r2SCAN+rVV10 gives RuO4 adsorbed on a full inhibitor layer of 1-octanethiol (bound by OctSH → C8H17S* + ½ H2; 5.7 per nm²) on bare Ru(0001) surface (slab cell with a surface area of 1.57 nm²) (remark: it binds more strongly between the inhibitors; the adsorbed precursor is ionized, so this holds only at about one per cell) a minimum Ru(molecule)–H(inhibitor) distance of 3.01 angstrom, a height of the precursor Ru atom above the topmost heavy atom of the undisturbed layer of 1.9 angstrom and a Bader net charge of the adsorbate of -0.42 e.